Calculated properties

compound	space group	method	energy of mixing from AgInNI and AuInNI in the I212121 structure [meV/atom]
monoclinic Ag₃AuIn₄N₄I₄	C2, no. 5	PBE	-2.961
AgAuIn2N2I2	C2	PBE	-7.211